Calculated properties

Compound; Case; Theory; Remark; Result
the second intermediate in the aqueous cleavage of the Si-Ge bond of Si(GeH3)3-GeH3 (a cluster model of SiGe) by HF; "3 further explicit waters, etchant at 1 mol/L, associative path; at this point: with the bond broken and a new group on the center"; ωB97M-V/SMD//B3LYP-D4; -; "Wiberg bond index of the Si–Ge bond to the leaving group 0.05; net atomic charge of the silicon centre from intrinsic atomic orbitals 0.62 e; leaving Ge atom charge (IAO) -0.25 e; Wiberg index of the Si–F bond just formed 0.54"
the intermediate in the aqueous oxidation of the Si-Ge bond of SiHF2-GeH3 (a cluster model of SiGe) by H2O2; "3 further explicit waters, etchant at 1 mol/L, multistep oxidation; at this point: adduct"; ωB97M-V/SMD//B3LYP-D4; -; "Wiberg bond index of the Si–Ge bond to the leaving group 0.87; net atomic charge of the silicon centre from intrinsic atomic orbitals 1.35 e; leaving Ge atom charge (IAO) 0.12 e; Wiberg index of the Si–O bond just formed 0.48"
Si(OSiH3)3–GeH3 in aqueous solution; before any attack on the bond shown by the dash; ωB97M-V/SMD//B3LYP-D4; -; "Wiberg bond index of the Si–Ge bond to the leaving group 0.91; net atomic charge of the silicon centre from intrinsic atomic orbitals 1.56 e; leaving Ge atom charge (IAO) 0.18 e; E_HOMO -10.067 eV; energy of the lowest unoccupied molecular orbital (which may be diffuse) 0.827 eV"
second transition state in the aqueous oxidation of the Si-Ge bond of SiHF2-GeH3 (a cluster model of SiGe) by HO2⁻; "3 further explicit waters, etchant at 1 mol/L, multistep oxidation; at this point: Ge-O forms, Si-Ge breaks, O-O breaks and H transfer"; ωB97M-V/SMD//B3LYP-D4; -; "Wiberg bond index of the Si–Ge bond to the leaving group 0.61; net atomic charge of the silicon centre from intrinsic atomic orbitals 1.51 e; leaving Ge atom charge (IAO) 0.09 e"
SiH2(OH)–GeH3 in aqueous solution; before any attack on the bond shown by the dash; ωB97M-V/SMD//B3LYP-D4; -; "Wiberg bond index of the Si–Ge bond to the leaving group 0.96; net atomic charge of the silicon centre from intrinsic atomic orbitals 0.92 e; leaving Ge atom charge (IAO) 0.18 e; E_HOMO -9.682 eV; energy of the lowest unoccupied molecular orbital (which may be diffuse) 0.951 eV"
TS2 (SiH(GeH3)2-GeH3 + HF, Si–Ge cleavage, SiGe cluster model, aq.); "3 further explicit waters, etchant at 1 mol/L, associative path; at this point: Si-Ge breaks and H transfer"; ωB97M-V/SMD//B3LYP-D4; -; "Wiberg bond index of the Si–Ge bond to the leaving group 0.15; net atomic charge of the silicon centre from intrinsic atomic orbitals 0.75 e; leaving Ge atom charge (IAO) -0.31 e"
second transition state for cleavage of the Si–Ge bond in the SiGe cluster model SiH2(OH)-Ge(GeH3)3 by HF2⁻ in water; "3 further explicit waters, etchant at 1 mol/L, associative path; at this point: Si-Ge breaks"; ωB97M-V/SMD//B3LYP-D4; the vibrations don't confirm a saddle; "Wiberg bond index of the Si–Ge bond to the leaving group 0.27; net atomic charge of the silicon centre from intrinsic atomic orbitals 1.34 e; leaving Ge atom charge (IAO) -0.39 e"
intermediate in the aqueous oxidation of the Si-Ge bond of SiHF2-GeH3 (a cluster model of SiGe) by peracetic acid; "3 further explicit waters, etchant at 1 mol/L, multistep oxidation; at this point: adduct"; ωB97M-V/SMD//B3LYP-D4; -; "Wiberg bond index of the Si–Ge bond to the leaving group 0.86; net atomic charge of the silicon centre from intrinsic atomic orbitals 1.35 e; leaving Ge atom charge (IAO) 0.14 e; Wiberg index of the Si–O bond just formed 0.50"
first intermediate in the aqueous cleavage of the Si-Ge bond of Si(GeH3)(OH)2-GeH3 (a cluster model of SiGe) by HF with H3O⁺; "3 further explicit waters, etchant at 1 mol/L, its parts already together, associative path; at this point: adduct"; ωB97M-V/SMD//B3LYP-D4; -; "Wiberg bond index of the Si–Ge bond to the leaving group 0.75; net atomic charge of the silicon centre from intrinsic atomic orbitals 1.30 e; leaving Ge atom charge (IAO) -0.02 e; Wiberg index of the Si–F bond just formed 0.42"
second transition state in the aqueous oxidation of the Si-Ge bond of SiH2(GeH3)-GeH3 (a cluster model of SiGe) by H2O2; "3 further explicit waters, etchant at 1 mol/L, multistep oxidation; at this point: Ge-O forms, Si-Ge breaks, O-O breaks and H transfer"; ωB97M-V/SMD//B3LYP-D4; -; "Wiberg bond index of the Si–Ge bond to the leaving group 0.66; net atomic charge of the silicon centre from intrinsic atomic orbitals 0.61 e; leaving Ge atom charge (IAO) 0.07 e"
first intermediate in the aqueous cleavage of the Si-Ge bond of Si(OH)3-GeH3 (a cluster model of SiGe) by F⁻; "3 further explicit waters, etchant at 1 mol/L, associative path; at this point: adduct"; ωB97M-V/SMD//B3LYP-D4; -; "Wiberg bond index of the Si–Ge bond to the leaving group 0.83; net atomic charge of the silicon centre from intrinsic atomic orbitals 1.61 e; leaving Ge atom charge (IAO) 0.07 e; Wiberg index of the Si–F bond just formed 0.44"
first-formed intermediate in the aqueous reaction of HF with the SiGe model cluster SiH(GeH3)2-GeH3 that cleaves the silicon–germanium bond; "3 further explicit waters, etchant at 1 mol/L, associative path; at this point: adduct"; ωB97M-V/SMD//B3LYP-D4; -; "Wiberg bond index of the Si–Ge bond to the leaving group 0.95; net atomic charge of the silicon centre from intrinsic atomic orbitals 0.48 e; leaving Ge atom charge (IAO) 0.19 e; Wiberg index of the Si–F bond just formed 0.28"
intermediate in the aqueous cleavage of the Si-Ge bond of Si(OSiH3)(GeH3)2-GeH3 (a cluster model of SiGe under its native oxide) by HF; "3 further explicit waters, etchant at 1 mol/L, associative path; at this point: adduct"; ωB97M-V/SMD//B3LYP-D4; -; "Wiberg bond index of the Si–Ge bond to the leaving group 0.94; net atomic charge of the silicon centre from intrinsic atomic orbitals 0.71 e; leaving Ge atom charge (IAO) 0.20 e; Wiberg index of the Si–F bond just formed 0.38"
first intermediate in the aqueous cleavage of the Si-Ge bond of Si(OSiH3)3-GeH3 (a cluster model of SiGe under its native oxide) by water; "3 further explicit waters, in pure water, associative path; at this point: adduct"; ωB97M-V/SMD//B3LYP-D4; -; "Wiberg bond index of the Si–Ge bond to the leaving group 0.87; net atomic charge of the silicon centre from intrinsic atomic orbitals 1.53 e; leaving Ge atom charge (IAO) 0.13 e"
first transition state in the aqueous oxidation of the Si-Ge bond of SiHF2-GeH3 (a cluster model of SiGe) by peracetic acid; "3 further explicit waters, etchant at 1 mol/L, multistep oxidation; at this point: Si-O forms and H transfer"; ωB97M-V/SMD//B3LYP-D4; -; "Wiberg bond index of the Si–Ge bond to the leaving group 0.93; net atomic charge of the silicon centre from intrinsic atomic orbitals 1.34 e; leaving Ge atom charge (IAO) 0.16 e; Si-O WBO (bond being formed) 0.31"
the third transition state in the aqueous oxidation of the Si-Ge bond of SiH2(OH)-GeH3 (a cluster model of SiGe) by H2O2; "3 further explicit waters, etchant at 1 mol/L, multistep oxidation; at this point: Ge-O forms, Si-Ge breaks, O-O breaks and H transfer"; ωB97M-V/SMD//B3LYP-D4; -; "Wiberg bond index of the Si–Ge bond to the leaving group 0.69; net atomic charge of the silicon centre from intrinsic atomic orbitals 1.02 e; leaving Ge atom charge (IAO) 0.14 e"
first transition state for Si–Ge bond cleavage in Si(SiH3)2(OH)-GeH3 (SiGe cluster model) by HF in water; "3 further explicit waters, etchant at 1 mol/L, associative path; at this point: Si-F forms and 2 H transfers"; ωB97M-V/SMD//B3LYP-D4; -; "Wiberg bond index of the Si–Ge bond to the leaving group 0.76; net atomic charge of the silicon centre from intrinsic atomic orbitals 0.76 e; leaving Ge atom charge (IAO) 0.01 e; Si-F WBO (bond being formed) 0.31"
first transition state in the aqueous cleavage of the Si-Ge bond of Si(GeH3)(OH)2-GeH3 (a cluster model of SiGe) by acid hydrolysis with H3O⁺; "3 further explicit waters, etchant at 1 mol/L, direct path with no adduct; at this point: Si-O forms, Si-Ge breaks and H transfer"; ωB97M-V/SMD//B3LYP-D4; -; "Wiberg bond index of the Si–Ge bond to the leaving group 0.28; net atomic charge of the silicon centre from intrinsic atomic orbitals 1.46 e; leaving Ge atom charge (IAO) -0.32 e; Si-O WBO (bond being formed) 0.62"
the transition state in the aqueous oxidation of the Si-Ge bond of SiH3-GeH3 (a cluster model of SiGe) by peracetic acid; "3 further explicit waters, etchant at 1 mol/L, one-step oxidation; at this point: Si-O forms, Ge-O forms, Si-Ge breaks, O-O breaks and H transfer"; ωB97M-V/SMD//B3LYP-D4; -; "Wiberg bond index of the Si–Ge bond to the leaving group 0.75; net atomic charge of the silicon centre from intrinsic atomic orbitals 0.65 e; leaving Ge atom charge (IAO) 0.17 e; Si-O WBO (bond being formed) 0.41"
first-formed intermediate in the aqueous reaction of HF with the SiGe model cluster SiH2(OH)-Ge(GeH3)3 that cleaves the silicon–germanium bond; "3 further explicit waters, etchant at 1 mol/L, associative path; at this point: adduct"; ωB97M-V/SMD//B3LYP-D4; -; "Wiberg bond index of the Si–Ge bond to the leaving group 0.88; net atomic charge of the silicon centre from intrinsic atomic orbitals 0.98 e; leaving Ge atom charge (IAO) -0.19 e; Wiberg index of the Si–F bond just formed 0.36"
the first transition state in the aqueous cleavage of the Si-Ge bond of Si(GeH3)(OH)2-GeH3 (a cluster model of SiGe) by H2F3⁻; "3 further explicit waters, etchant at 1 mol/L, associative path; at this point: Si-F forms and H transfer"; ωB97M-V/SMD//B3LYP-D4; -; "Wiberg bond index of the Si–Ge bond to the leaving group 0.92; net atomic charge of the silicon centre from intrinsic atomic orbitals 1.13 e; leaving Ge atom charge (IAO) 0.18 e; Si-F WBO (bond being formed) 0.17"
intermediate in the aqueous oxidation of the Si-Ge bond of SiH(GeH3)2-GeH3 (a cluster model of SiGe) by peracetic acid; "3 further explicit waters, etchant at 1 mol/L, multistep oxidation; at this point: adduct"; ωB97M-V/SMD//B3LYP-D4; -; "Wiberg bond index of the Si–Ge bond to the leaving group 0.96; net atomic charge of the silicon centre from intrinsic atomic orbitals 0.39 e; leaving Ge atom charge (IAO) 0.20 e; Wiberg index of the Si–O bond just formed 0.28"
first transition state for Si–Ge bond cleavage in SiH2(OH)-GeH3 (SiGe cluster model) by HF in water; "3 further explicit waters, etchant at 1 mol/L, associative path; at this point: Si-F forms and 2 H transfers"; ωB97M-V/SMD//B3LYP-D4; -; "Wiberg bond index of the Si–Ge bond to the leaving group 0.93; net atomic charge of the silicon centre from intrinsic atomic orbitals 0.94 e; leaving Ge atom charge (IAO) 0.14 e; Si-F WBO (bond being formed) 0.31"
second transition state in the aqueous oxidation of the Si-Ge bond of Si(GeH3)2F-GeH3 (a cluster model of SiGe) by H2O2; "3 further explicit waters, etchant at 1 mol/L, multistep oxidation; at this point: Ge-O forms, Si-Ge breaks and O-O breaks"; ωB97M-V/SMD//B3LYP-D4; -; "Wiberg bond index of the Si–Ge bond to the leaving group 0.77; net atomic charge of the silicon centre from intrinsic atomic orbitals 0.82 e; leaving Ge atom charge (IAO) 0.22 e"